DFT results

1. gaseous ZnFBr, name: bromofluorozinc: binary-encounter-Bethe (BEB) theory on Hartree-Fock orbitals with an ωB97M-V threshold (remark: not checked against measurements) maximum total EI cross section 7.29 Å², E(σ_max) for electron-impact ionization 80 eV
2. GaAs in F-43m, Cr on Ga's site at the As core of the 30° Shockley partial, Burgers vector 1/6⟨112⟩, line along ⟨110⟩, glide plane (111), core structure: glide set, with its core atoms paired along the line, one defect per 16.0 Å of line: HSE06 on r2SCAN geometries (remark: the same calculation in r2SCAN missed its lab check in Si; includes the potential of a charged line, which depends on the cell) dislocation binding energy of the defect with charge -1, positive if attractive 1.14 eV
3. non-crystalline SiO₂ with 4.1 surface OH groups per square nanometer, (cyclopentadienyl)tris(dimethylamido)hafnium adsorbed on a full inhibitor layer of butyl(dimethylamino)dimethylsilane (bound by SiMe2(nBu)(NMe2) + H* → SiC6H15* + C2H7N; 2.1 per nm²), 1.45 nm² surface unit cell, gas-phase pressure of 10 Pa: transition-state theory on ωB97M-V//r2SCAN+rVV10 (remark: not checked against measurements; one patch of a glass that a learned potential made; the slab has a lower form; with estimated vibrations) lg θeq for molecular adsorption at 250 °C, with no reactions considered -7.3
4. the gas-phase dissociative electron attachment e⁻ + SnH3(vinyl) → SnH2(vinyl) + H⁻: ωB97M-V//ωB97X-D3(BJ) (remark: not checked against measurements) thermodynamic energy threshold E_thr at 0 K 2.42 eV
5. gaseous CClBr, name: bromochloromethylene: ωB97M-V//ωB97X-D3(BJ) (remark: not checked against measurements) vertical first electron affinity 1.34 eV, adiabatic electron affinity 1.71 eV, anion VDE 2.08 eV
6. Al₃Nb in I4/mmm, interstitial Cl (Clᵢ), tetragonal D0_22-ordered, space group I4/mmm (No. 139): DFT (r2SCAN) (remark: not checked against measurements; may not be converged with the cell's size) E_f − E_f,min for Cl sites, Al-rich limit bounded by zero native defect formation energy 4.77 eV, E_f − E_f,min for Cl sites, Nb-rich limit bounded by zero native defect formation energy 2.82 eV, formation energy relative to the most stable Cl site, at the midpoint of the chemical potential range 3.13 eV
7. the gas-phase dissociative electron attachment e⁻ + Ir(CO)2 → Ir(CO)⁻ + CO: ωB97M-V//ωB97X-D3(BJ) (remark: not checked against measurements; unsure, as CCSD(T) disagrees; includes a large, rough spin-orbit shift) thermodynamic energy threshold E_thr at 0 K 1.07 eV
8. MoO₂I₂* + B* → MoO₂I* + BI* step on the (110) surface of Mo: harmonic transition-state theory on RPBE//rev-vdW-DF2 (remark: a bond is so stretched that an adsorbate may be little more than its pieces) log10 of the reverse reaction rate per site in s⁻¹ at unit coverages and 300 °C 7.4
9. amorphous InGaZnO4 of low density (5.24 g/cm³), Ga atom (bonded to 4 O; 3.88 Å from the defect) at an O vacancy (charge 0; the missing O was bonded to 2 Ga and 1 Zn; nearest metals Ga at 1.7 Å, Ga at 1.8 Å, Zn at 1.9 Å, Zn at 2.9 Å and Zn at 3.6 Å): DFT (r2SCAN) (remark: such values missed their lab check; a learned potential made the glass) quadrupole interaction constant C_Q of the ⁷¹Ga nucleus -7.2 MHz, quadrupolar asymmetry parameter ηQ 0.45
10. hydrolytic Si–O bond scission in water for the SiH₂(OH)–OSiH₃ cluster model of hydrogen silsesquioxane (HSQ), 3 additional explicit water molecules, pure water, associative mechanism: ωB97M-V/C-PCM//B3LYP-D4 (remark: this method missed its lab check) Gibbs energy of activation at 25 °C taken as the largest increase from the reactants or any preceding minimum 91.3 kJ mol⁻¹, log10 of the Eyring rate constant per bond (s⁻¹) in pure water at 25 °C -3.2
11. tantalum-doped In₂O₃ (Ia-3) containing 9.5×10²⁰ cm⁻³ of substitutional Ta_In (3.12% of that sublattice), neutral impurity under periodic boundary conditions, site surrounded by 6 O, site-symmetry group 2, cell held at the undoped r2SCAN lattice, without spin-orbit coupling: TASK on r2SCAN geometries (remark: not checked against measurements; another form is close in energy, and other methods may prefer it) EF − EC 1.505 eV
12. monoclinic HfO₂ in P2₁/c, Nb dopant on a Hf site next to a vacant O site (Nb_Hf–Va_O), O site in a shell of 4 Hf, mean radius 2.20 Å, charge states -2 and -3 with net moments of 1 μB and 2 μB respectively, the -3 state being metastable: DFT (r2SCAN) (remark: one charge would lose its carrier to a band; such energies were too low in their lab check) Franck-Condon photoionization energy for electron release from charge -3 0.48 eV